Computed values

Calculations on hole carriers in Ga<sub>5</sub>AgTe<sub>8</sub> [C2] with HSE06+SOC yield a maximum PF/τ at 300 K of 6.2 ×10¹⁰ W/(m K² s), a maximum PF/τ at 600 K of 18 ×10¹⁰ W/(m K² s) and a maximum PF/τ at 900 K of 27 ×10¹⁰ W/(m K² s).
Calculations on RuMg<sub>2</sub>H<sub>4</sub> [Cmcm] with r²SCAN yield a square root of the per-axis mean-square displacement (MSD) of Mg at 298 K of 0.092 Å, a square root of the per-axis mean-square displacement (MSD) of Ru at 298 K of 0.067 Å and a square root of the per-axis mean-square displacement (MSD) of H at 298 K of 0.166 Å.